Simulation summary

Q: What does GGA-PBEsol give for CaZrNi₁₀ (space group #191)?
A: The net spin moment is 0.25 Bohr magnetons per atom.

Q: What does r²SCAN give for Ba₂SrV₆O₁₅ (space group #5)?
A: The net spin moment is 0.00 Bohr magnetons per atom.

Measurements on Fe5Si3 (P63/mcm) find a saturation moment per atom of 0.606 μB (D8_8 (Mn5Si3 type), 0 K).
Task: estimate the r²SCAN result for xifengite (Fe₅Si₃).
Answer: net spin moment 1.17 Bohr magnetons per atom

Task: estimate the GGA-PBE result for Zr₂VN (space group #194).
Answer: net spin moment 0.33 Bohr magnetons per atom